First-principles data

Compound, Symmetry, Functional, G-modulus [GPa], Elastic modulus [GPa]
GaTa3N, No. 63, r2SCAN, 108, 283